Computed values

According to PBEsol on HSE06 geometries, the B_Si-Va_Si associate in silicon (Si) (q = -1, S = 1, approx. C3v) has a total spin-up minus spin-down population of the B atoms of 0.01 electrons and a total spin-up minus spin-down population of the Si atoms of 2.00 electrons.

According to PBEsol on HSE06 geometries, the Va_B-Va_N associate in boron nitride (BN) in F-43m, no. 216 (Q = -1, S = 1/2, point group ~Cs) has a total spin-up minus spin-down population of the B atoms of 0.03 electrons and a total spin-up minus spin-down population of the N atoms of 0.97 electrons.

At the PBEsol on HSE06 geometries level, a B_C center in 4H-silicon carbide (4H phase, +1 charge state, spin-1 state, on the C k site, near-Cs symmetry) (remark: the ground state is unsure) shows a total spin-up minus spin-down population of the B atoms of 0.41 electrons, a total spin-up minus spin-down population of the C atoms of 1.24 electrons and a total spin-up minus spin-down population of the Si atoms of 0.35 electrons.